Compound	Case	Theory	Remark	Result
HfO2:Ce (Pca2₁, Ce on 6.25% of cation sites)	(111) epitaxial film, -2% biaxial strain, alloy modeled by one Hf30Ce2O64 SQS	r2SCAN meta-GGA	not checked against measurements	mean static dielectric constant at fixed strain 21.8; static dielectric constant normal to the film at fixed strain 23.4; mean electronic dielectric constant 4.87; low-frequency dielectric constant along [100], the long axis, at constant strain 19.3; static relative permittivity εr along the b axis at constant strain 23.3; low-frequency dielectric constant along [001], the polar axis, at constant strain 22.9
pair of neutral Zr and Tl atoms in vacuum	lowest electronic state found, unrestricted calculation	scalar-relativistic Hartree-Fock	unlike r2SCAN's	number of unpaired electrons (nα − nβ) at r = 0.4 Å 5; number of unpaired electrons (nα − nβ) at r = 0.8 Å 5; number of unpaired electrons (nα − nβ) at r = 0.9 Å 5; number of unpaired electrons (nα − nβ) at r = 1 Å 5; number of unpaired electrons (nα − nβ) at r = 1.1 Å 5; number of unpaired electrons (nα − nβ) at r = 1.2 Å 5
InGaZnO4 in a low-density amorphous state at 4.75 g/cm³	O atom (bonded to 2 Ga and 2 Zn at 1.89 to 2.08 Å), quenched sample no. 7, free of defects	LAK on r²SCAN geometries	such values missed their lab check; a learned potential made the glass	¹⁷O quadrupole coupling constant (C_Q) -2.88 MHz
clean (111) surface of copper	reaction [C12H28NSi]* + HfCl4 → Cl* + [C12H28NSi]HfCl3* at a full inhibitor layer of (dimethylamino)dimethyl(octyl)silane (bound by SiMe2(nOct)(NMe2) → SiC12H28N* + ½ H2; 1.3 per nm²), cell footprint 1.48 nm², gas pressure set to 10 Pa	transition-state theory on rev-vdW-DF2//r²SCAN+rVV10	not checked against measurements; with estimated vibrations	common logarithm of the forward reaction rate coefficient (per second, from the adsorbed state) at 250 °C 2.0